| crystal | case | functional | remark | result |
|---|---|---|---|---|
| reaction TiCl4* + Si* → TiCl3* + SiCl* on Si-terminated C54-TiSi2(111) | - | rev-vdW-DF2 | this method puts whole depositions too far uphill; the surface itself rearranges | surface reaction energy ΔE, each adsorbate in its own cell -0.11 eV |
| amorphous InGaZnO_x (In/Ga/Zn molar ratio 3/2/1) | In atom (bonded to 5 O; 2.62 Å from the defect) at an O vacancy (charge 0; the missing O was bonded to 3 In and 1 Ga; nearest metals In at 1.4 Å, Ga at 2.1 Å, In at 2.3 Å, In at 2.6 Å and Zn at 3.3 Å) | r2SCAN meta-GGA | such values missed their lab check, which had only other elements; a learned potential made the glass; it may ionize in a larger cell | quadrupole coupling constant C_Q of ¹¹⁵In 198 MHz; η (EFG) 0.68 |